DFT results

Compound  Case  Functional  Remark  C_Q(⁹¹Zr) [MHz]  Quadrupole asymmetry parameter
monoclinic ZrO₂  nearest-neighbor Mg_Zr–Cl_O pair, charge -2, spin 1/2, on the O site with 3 Zr at a mean 2.09 Å, about C1 symmetry, nucleus: Zr with 6 O at 2.12 to 2.29 Å and 1 Cl at 2.48 Å, with the most spin  HSE06  not checked against measurements  -17.4  0.39